DFT results

We ran RPBE//rev-vdW-DF2 on dissociation of adsorbed CO2 into CO* and O* on Al-terminated θ-CuAl2(001) (remark: the surface itself rearranges; the saddle is mainly another motion than the bond's breaking) and found that its activation energy from the adsorbed reactant is 0.41 eV and its TS energy vs. gas-phase reactant is -0.28 eV. We ran harmonic transition-state theory on r2SCAN+rVV10//rev-vdW-DF2 on CH3CH2CH2C(ads) → CH3CH2CHC(ads) + H(ads) on the Co(0001) surface (remark: the same calculation in rev-vdW-DF2 missed its lab check on barriers) and found that its log10 of the forward rate constant in s⁻¹ at 200 °C is 8.6, its log10 of the forward rate constant in s⁻¹ at 300 °C is 9.4, its log10 of the forward rate constant in s⁻¹ at 400 °C is 9.9 and its log10 of the reverse rate constant in s⁻¹ at 300 °C, per site at unit coverages is 7.2. We ran HSE06 on P on O's site in β-Ga2O3 in C2/m (on the 4i site with 3 Ga neighbours at a mean 1.87 Å) (remark: a further charge may be stable; not checked against measurements) and found that its highest stable charge state is 5 e and its lowest stable charge state is -1 e. When Zr segregant at the O-terminated Mo(110)/SiO2(0001) coincidence interface (SiO2 as α-quartz) (1 solute per 1.19 nm², 17:6 surface unit cell match, twist angle 4.7°, SiO2 strain -0.9% and -4.3%) is calculated with RPBE (remark: not checked against measurements; an idealized interface, with no sites tried inside the SiO2; the partner has distorted), the ΔE_seg for the most stable segregation site, bulk Mo substitutional reference (negative = attractive) is -1.77 eV. We ran transition-state theory on rev-vdW-DF2//r2SCAN+rVV10 on the reaction O-H* + Ru(tmm)(CO)3 → O-Ru(CO)3(tmm·H)* (Ru(tmm)(CO)3 = tricarbonyl(trimethylenemethane)ruthenium) at a full inhibitor layer of trimethoxy(propyl)silane (bound by Si(nPr)(OMe)3 + H* → SiC5H13O2* + CH4O; 1.6 per nm²), less one molecule per cell, on amorphous Ta2O5 with 4.7 OH per nm² (1.27 nm² cell, gas at 10 Pa) (remark: not checked against measurements; one patch of a glass that a learned potential made; the slab has a lower form; with estimated vibrations) and found that its activation energy of the reaction from the adsorbed state, from the local Arrhenius slope at 250 °C is 1.03 eV, its log10 of the forward rate constant from the adsorbed state (s⁻¹) at 250 °C is 2.9, its log10 of the reverse rate constant in s⁻¹ at 250 °C is 1.5 and its log10 of the gross forward rate per site in s⁻¹ at 250 °C, not corrected for the reverse reaction is -6.0. We ran HSE06 on ZrO2:Te (3.12 cat%) in the monoclinic P21/c phase (zero stress, one Zr31TeO64 special quasirandom structure (SQS)) (remark: not checked against measurements) and found that its shortest lattice parameter of the pseudocubic cell is 5.159 Å, its middle pseudocubic lattice parameter is 5.201 Å and its long-axis lattice parameter of the pseudocubic cell is 5.336 Å. When the ligand transfer O* + TiF4 → O-TiF3* + F*, which hands F to a top In atom (originally bonded to 5 O) on bare bixbyite In2O3(111) (1.78 nm² cell) is calculated with r2SCAN+rVV10, the r(F-In) at the TS, bond formed is 3.31 Å, the r(Ti-O) at the TS, bond formed is 1.80 Å, the r(Ti-F) at the TS, bond broken is 2.72 Å and the lower limit of the imaginary vibrational frequency at the transition state is 120 cm-1. When a Zn atom (bonded to 4 O at 1.95 to 2.05 Å) in amorphous In-Zn oxide (In:Zn = 1:5) (defect-free, quenched sample 2) is calculated with r2SCAN with semicore states (remark: such values missed their lab check; a learned potential made the glass), the nuclear quadrupole coupling constant C_Q of ⁶⁷Zn is 23.0 MHz. When a two-atom system of uncharged Nb and Ir in free space (lowest state found, impact parameter b = 0, vs. E_cm) is calculated with scalar-relativistic LDA (remark: not checked against measurements; lacks spin-orbit coupling, which matters here), the minimum approach distance at an energy of 1 eV is 1.614 Å, the minimum approach distance at an energy of 3 eV is 1.581 Å, the minimum approach distance at an energy of 10 eV is 1.499 Å, the minimum approach distance at an energy of 30 eV is 1.363 Å and the minimum approach distance at an energy of 100 eV is 1.156 Å. When polar orthorhombic (Pca21) ZrO2 with Sm on 6.25% of the cation sites and compensating vacancies on 1.56% of the O sites (fully relaxed, one Zr30Sm2O63 SQS, uniform shift-across (SA) switching path through Pbcm, O passing through the cation planes) is calculated with r2SCAN+rVV10 (remark: 4f levels left out), the volume per cation site at the transition state is 33.64 Å3 and the theoretical electronic band gap (at the transition state) is 3.7 eV. When the gas-phase silylation PtCl2(CO)2 + SiH2Cl2 → Pt(SiHCl2)Cl(CO)2 + HCl is calculated with r2SCAN-D4//ωB97X-D3(BJ) (remark: not checked against measurements; a lower saddle may exist), the H(TS) − ΣH(isolated starting reactants) at 298 K for step 2 of 2 on the singlet path is 82.8 kJ mol⁻¹. When a C atom (bonded to 2 H, O and C; one of 5 alike) of intact adsorbed Ta(OEt)5 on (101) face of alpha-cristobalite SiO2 carrying 4.9 hydroxyls per square nanometre as single silanols (0.61 nm⁻² coverage) is calculated with HSE06 ΔSCF on r2SCAN+rVV10 geometries (remark: its lab check passed, but had no case like this), the C 1s core ionization energy (relative to the vacuum level of the surface with no adsorbate, calibrated using one experimental peak) is 291.44 eV. We ran r2SCAN+rVV10 on the reaction Ru(dmbd)(CO)3 → C9H9O3Ru* + H* (by C-H scission; Ru(dmbd)(CO)3 = tricarbonyl(2,3-dimethylbutadiene)ruthenium) at a full inhibitor layer of ethanol (bound by EtOH → C2H5O* + ½ H2; 5.7 per nm²), less one molecule per cell, on pristine Ru(0001) (A = 1.57 nm² per cell) (remark: an unconfirmed saddle; the inhibitors move aside, over an unknown barrier) and found that its d_TS(C–H), reacting atoms is 1.57 Å, its d_TS(H–Ru), reacting atoms is 1.67 Å and its d_TS(C–Ru), reacting atoms is 2.14 Å. When P1 Ru1 Sc1 in #189 (crystal structure from r2SCAN) is calculated with LAK + Boltzmann transport with a constant mean free path (remark: not checked against measurements), the [ρ(B) − ρ(0)]/ρ(0) (orbital, B ⊥ J, mean of three axes, Bλ = 100 T nm) is 0.47 %, the [ρ(B) − ρ(0)]/ρ(0) (orbital, B ⊥ J, mean of three axes, Bλ = 1000 T nm) is 31 %, the three-axis-averaged longitudinal orbital magnetoresistance at Bλ = 100 T·nm is 0.33 % and the three-axis-averaged longitudinal orbital magnetoresistance at Bλ = 1000 T·nm is 19 %. When dissociation of adsorbed SiH3CH3 into SiH2CH3* and H* on Si-terminated NbSi2(10-12) is calculated with RPBE//rev-vdW-DF2, the activation energy from the adsorbed reactant is 0.04 eV and the TS energy vs. gas-phase reactant is -0.06 eV. We ran optB88-vdW//rev-vdW-DF2 on Hf(HN(CH3)2)(N(CH3)2)2CpN adsorbed on Hf/N-terminated HfN(100) (remark: the same calculation in rev-vdW-DF2 missed its lab check; the program warned about an electronic state) and found that its formation energy relative to Hf(s), CH4(g), NH3(g) and H2(g) is 4.64 eV. We ran RPBE at r2SCAN's lattice on Mg on Zn's site next to Si on Ga's site in InGaZnO4 in P2/m (Ga and Zn ordered in rows, charge +1, C1 symmetry, local vibrational mode: the highest of 4, mainly a stretch of O-Si) (remark: its lab check passed, but had no case like this) and found that its harmonic vibrational wavenumber is 896 cm-1. When polar orthorhombic (Pca21) HfO2 with Sc on 12.5% of the cation sites and F on 6.25% of the anion sites (stress-free, one quasi-random Hf28Sc4O60F4 cell) is calculated with r2SCAN+rVV10, the tr(ε^S)/3 (static, relative) is 19.9, the static dielectric constant for E ∥ a (long axis), clamped cell is 18.0, the low-frequency dielectric constant along [010], clamped cell is 20.6 and the static k value along the polar c axis at fixed strain is 21.1. When dissociative electron capture by gaseous RhBr3 to give RhBr2⁻ and atomic bromine is calculated with r2SCAN-D4//ωB97X-D3(BJ) (remark: not checked against measurements; a ground state's spin is unsure), the reaction threshold energy from thermochemistry at 0 K is -1.27 eV. We ran scalar-relativistic r2SCAN on a two-atom system of uncharged Kr and Mo in free space (lowest state found, E(AB) − E(A) − E(B)) (remark: not checked against measurements) and found that its E_int at R = 0.3 Å is 9430.2 eV, its E_int at R = 0.35 Å is 6290.6 eV, its E_int at R = 0.4 Å is 4411.4 eV, its E_int at R = 0.45 Å is 3211.2 eV, its E_int at R = 0.5 Å is 2297.0 eV and its E_int at R = 0.6 Å is 1243.4 eV. We ran r2SCAN on interstitial C at the Lomer edge dislocation in Si in Fd-3m (Burgers vector 1/2⟨110⟩, line along ⟨110⟩, glide plane (001), core structure: 5/7 ring, one defect per 15.4 Å of line) (remark: this method missed its lab check; the crystal between the cell's cores is strongly sheared) and found that its binding energy to the dislocation in charge state 0 (positive = attractive) is 1.81 eV. When a MgO/CaO superlattice (rock salt, (110) orientation) (2 and 2 cation planes in turn, stress-free, space group Pmmn, pseudocubic axes a ≤ b) is calculated with r2SCAN+rVV10 (remark: this method missed its lab check), the ω_soft (E ∥ a) is 270 cm-1, the polar soft-mode frequency ω_SM along b is 270 cm-1, the soft-mode wavenumber along c is 113 cm-1, the soft-mode fraction of the ionic dielectric tensor component ε_ion,aa is 0.34, the Δε_soft/ε_ion along b is 0.34 and the ratio of the soft-mode dielectric strength to the ionic permittivity along c is 0.94. We ran DD-r2SCAN on a vacancy of La next to interstitial H in hexagonal La2O3 in P-3m1 (in its lowest form at each charge) (remark: not checked against measurements) and found that its trace of the relaxation volume tensor for q = -2, E_F at the VBM is 5.7 Å3, its ΔV_rel (q = -2, E_F = E_C) is 4.7 Å3, its dE_f/dε_∥ ((001) biaxial strain, tension positive, charge state -2, E_F = E_VBM) is -82 meV/%, its strain derivative of the defect formation energy for uniaxial stress along [100] (tensile strain positive), charge state -2, E_F at the VBM, minimum over defect orientations is -21 meV/% and its max. dE_f/dε over orientations (uniaxial stress ∥ [100], tensile ε > 0, q = -2, E_F = E_VBM) is -4 meV/%. We ran r2SCAN+rVV10//PBE0-D3(BJ) on the gas-phase reaction CH2CNH → CH2CN + H and found that its reaction enthalpy at 298 K is 287.7 kJ mol⁻¹.